Calculated properties

formula  symmetry  case  functional  remark  result
aqueous cleavage of the Si-O bond of Si(C3H7)(OH)2-OSiH3 (a cluster model of a low-k film or a silane's monolayer) by HF  -  3 additional explicit H₂O, etchant at 1 mol L⁻¹, associative reaction path  LC-ωPBE-D3(BJ)/SMD//B3LYP-D4  this method missed its lab check  Gibbs free energy of the reactant complex relative to the separated reactants at 25 °C 19.5 kJ mol⁻¹; G(TS1) − G(separated reactants) for Si–F bond formation with H transfer at 25 °C 68.7 kJ mol⁻¹; ΔG for forming the first intermediate, an adduct, from the separate reactants at 25 °C 60.9 kJ mol⁻¹; ΔG(IM2) relative to isolated reactants (adduct, T = 25 °C) 49.7 kJ mol⁻¹; Gibbs energy ΔG of the post-reactive complex relative to the reactants at infinite separation (25 °C) 15.2 kJ mol⁻¹
interstitial Cu in amorphous CaMgSi₂O₆  -  q = +2, ensemble mean over amorphous models, lowest-energy site in each  r²SCAN  this method missed its lab check; a learned potential made the glass  d_min(Cu–X), X = any neighbouring atom 1.94 angstrom
N_O in amorphous In-Ga-Zn-O (In:Ga:Zn = 5:1:6)  -  in place of an O atom that had two Zn neighbors at 1.90 and 1.93 Å and one In neighbor at 2.09 Å  r²SCAN  a learned potential made the glass; not checked against measurements, and a related check on crystals missed; the RPA puts such levels lower in energy; one site in one model  (−/+) level's depth below the conduction band minimum 0.48 eV
aqueous conversion of [Sb(C5H7O2)(OH)2] (seesaw, singlet, ligand bound by 2 carbonyl O) to [Sb(C5H7O2)(OH)2(H2O)] (square pyramidal, singlet, ligand bound by 2 carbonyl O)  -  balanced by liquid water; ligand, in any protonation state: acetylacetonate  LC-ωPBE-D3(BJ)/SMD//B3LYP-D4 with no outer waters  not checked against measurements  ΔG°(25 °C) 16.5 kJ mol⁻¹
pristine AlN (10-10) facet  -  surface N atom (bonded to 3 Al, and to Al of the adsorbate; level with the adsorbate-free surface's top heavy atom) beside intact adsorbed AlMe3, surface coverage 1.08 nm⁻²  r²SCAN on r²SCAN+rVV10 geometries  at best metastable, as a reacted form is lower  initial-state Bader charge of N (no core hole) -2.42 e; atoms-in-molecules (AIM) charge on N with the core vacancy present and its charge counted -1.78 e
gas-phase reaction Ca(NMe2)2 → Ca(NMe2) + NMe2  -  -  a collision-limit estimate on PBE0-D3(BJ)  not checked against measurements  log10 of the upper limit to the high-pressure-limit rate constant (s⁻¹) at 200 °C -8.2; log10 of the upper limit to the high-pressure-limit rate constant (s⁻¹) at 300 °C -3.5; log10 of the upper limit to the high-pressure-limit rate constant (s⁻¹) at 400 °C -0.1
LaF3(0001)  -  reaction La* + 3 F* + CO(g) → La vacancy + LaF3(CO)(g) at a top La atom (originally bonded to 9 F), 1.33 nm² cell  r²SCAN+rVV10  not checked against measurements  overall ΔE per removed atom 5.99 eV
vitreous Si₄O₅N₂  -  reaction Si-N + HF → Si-F + H-N of one molecule with one Si-N bond, N bound to 3 Si is displaced from Si with 2 O and 2 N ligands, at a single representative 1.73 Å bond forming Si–N–Si angles of 107° and 129°  r²SCAN on r²SCAN+rVV10 geometries  barely checked against measurements; a learned potential made the glass; probably about 0.2 eV too low, to judge by coupled cluster on molecules; the attacked bond doesn't fully break  ΔE‡ (relative to the separated gas molecule and glass) 1.02 eV; activation energy relative to the molecule's lowest-energy state next to the bond 1.33 eV
α-Ge  -  point defect Naᵢ  r²SCAN with HSE06 band edges + a hydrogenic model with r²SCAN's band mass  an unsure finite-size correction; a lower state may be missing; spin-orbit coupling matters here, and is left out; too shallow, from the light mass at Γ; this method missed its lab check  (0/+) level relative to the valence band maximum 0.76 eV; (0/+) level's depth below the conduction band minimum 0.00 eV
Al(CH₃)Br₂* on Mo(111)  -  -  detailed balance with unit sticking on RPBE//rev-vdW-DF2  the same calculation in rev-vdW-DF2 missed its lab check on binding energies  log10 of the desorption rate constant in s⁻¹ at 200 °C -8.8; log10 of the desorption rate constant in s⁻¹ at 300 °C -4.2; log10 of the desorption rate constant in s⁻¹ at 400 °C -1.0
a-InGaO (In:Ga = 1:5)  -  O atom (bonded to 4 Ga; 3.83 Å from the defect) at an O vacancy (charge 0; the missing O was bonded to 2 In and 2 Ga; nearest metals In at 2.0 Å, In at 2.0 Å, Ga at 2.1 Å, Ga at 2.5 Å and Ga at 3.1 Å)  LAK on r²SCAN geometries  such values missed their lab check; a learned potential made the glass  ¹⁷O NMR quadrupolar coupling parameter C_Q 2.57 MHz
Ag on Pt's site in free-standing monolayer 1T-PtSe2  -  -  HSE06  depends on the cell's size; such values missed their lab check  (2−/−) level relative to the valence band maximum 2.25 eV; (2−/−) level's depth below the conduction band minimum -0.27 eV; charge-state transition energy E(-1/-2) on the absolute vacuum scale -3.88 eV
low-density a-InGaZnO₄ model with ρ = 4.75 g·cm⁻³  -  nearest metal to an H on metal at an O vacancy holding one H (charge -1; with two electrons trapped on metals)  r²SCAN ΔSCF  not checked against measurements; a learned potential made the glass; without the cell's charged background, about 0.2 eV higher per unit of positive charge; most sites may ionize in a larger cell; some sites include a lasting rearrangement of the glass; most sites are probably less stable than at charge +1  avg. ΔBE(Ga 2p) (16 Ga sites, vs. mean Ga BE of the defect-free film) -0.12 eV; Ga 2p binding energy minus its mean value in the defect-free film (minimum over 16 Ga sites) -0.57 eV; Eb(Ga 2p, highest of 16 Ga sites) − Eb(Ga 2p, defect-free film mean) 0.61 eV
antipolar Pbca HfO₂ with a cation-site Sn fraction of 6.25% and an uncompensated O-site vacancy fraction of 1.56%  -  zero stress, one Hf₃₀Sn₂O₆₃ special quasirandom structure (SQS)  LDA  not checked against measurements  short lattice constant of the pseudocubic cell 4.941 angstrom; middle pseudocubic lattice parameter 5.014 angstrom; long-axis lattice parameter of the pseudocubic cell 5.183 angstrom
aqueous cleavage of the Zn-O bond of Zn(OH)(H2O)2-OSn(OH)3 (a cluster model of an oxide of In, Ga, Zn or Sn, such as IGZO or ITO) by HF with H3O⁺  -  pathway with the new ligand coordinating to the metal first, 3 additional explicit waters, preformed etchant complex at 1 mol/L  ωB97M-V/SMD//B3LYP-D4  this method missed its lab check; no saddle was found, so a constrained structure stands in for it; includes the metal's uptake of water; the metal may hold too few waters; forms with a further bridge, which can be much lower, were left out  Gibbs free energy of TS3 (Zn-O bond cleavage) relative to the separated reactants at 25 °C -114.6 kJ mol⁻¹
gas-phase reaction GeCl3(StBu) → GeCl3(SH) + Me2C=CH2  -  -  ωB97M(2)//PBE0-D3(BJ)  not checked against measurements  ΔH‡_298K for a single step 186.8 kJ mol⁻¹
β-phase Si₃N₄ (0001) surface functionalized with chlorine at 6.0 atoms/nm² and NH at 6.0 groups/nm²  -  etch step (*N)2(*NH)SiCl + H2O(g) → (*N)2(*NH)Si(OH) + HCl(g) (H2O replacing Cl), 1.50 nm² supercell  r²SCAN+rVV10  one edge is a state of the slab's back  lowest unoccupied orbital energy ε_LUMO of the slab relative to E_vac (post-step, any volatile product removed) -1.81 eV
AlPt  P2₁3  freestanding nanowire (growth direction [110], diameter 0.46 nm), 8-atom Al₄Pt₄ repeat unit  r²SCAN  this method missed its lab check on elements' work functions; partly reconstructed from the ideal cut; counted from a Fermi level inside its gap  work function 4.53 eV
bare Cu(111)  -  bis(cyclopentadienyl)ruthenium adsorbed on a full inhibitor layer of butanethiol (bound by BuSH → C4H9S* + ½ H2; 6.1 per nm²), 1.48 nm² cell, gas at 10 Pa  transition-state theory on rev-vdW-DF2//r²SCAN+rVV10  not checked against measurements; with estimated vibrations  log10 θeq of the intact molecule at 250 °C, neglecting reactions -9.8
gaseous acetylacetone (enol) (Hacac)  -  C atom (bonded to O and 2 C; C-O 1.25 Å, C-C 1.43 to 1.50 Å), single molecule in vacuum  r²SCAN ΔSCF on r²SCAN+rVV10 geometries  -  C 1s binding energy (referenced to the vacuum level, calibrated to one measured line) 292.87 eV; C 1s core-level shift with respect to C bound to 4 H atoms in gaseous CH₄ 2.02 eV; C 1s XPS shift due to initial-state effects, relative to C with 4 bonded H neighbors in CH₄ vapor 3.05 eV; screening contribution to the C 1s binding energy shift with respect to C bound to 4 H atoms in gaseous CH₄ -1.03 eV
3C-SiC (F-43m) containing 1.8×10²¹ cm⁻³ of substitutional Al_C (3.7% of the C sublattice)  -  periodic dopants in charge state q = 0, undoped lattice parameters from r2SCAN, w/o SOC  LAK on r²SCAN geometries  not checked against measurements; one dopant per cell can't show mixed charge states  number of free carriers per dopant atom in the host bands 0.00
e + ZrCl₃ → Cl + ZrCl₂+ + 2e (dissociative ionization, gas phase)  -  -  ωB97M-V//ωB97X-D3(BJ)  not checked against measurements  thermochemical threshold at 0 K 12.47 eV
gaseous Au(N2)  -  name: (dinitrogen)gold  ωB97X-D3(BJ)  -  mode 1 harmonic frequency (3 modes sorted low to high) 38 cm-1; mode 2 harmonic frequency (3 modes sorted low to high) 74 cm-1; mode 3 harmonic frequency (3 modes sorted low to high) 2489 cm-1
Cu2ZrIn  Fm-3m  r2SCAN structure  HSE06 + Boltzmann transport with a constant mean free path  the same calculation in r2SCAN missed its lab check  ordinary Hall effect (OHE) coefficient at 295 K (weak field, negative for electrons) -2.03 ×10⁻¹⁰ m³/C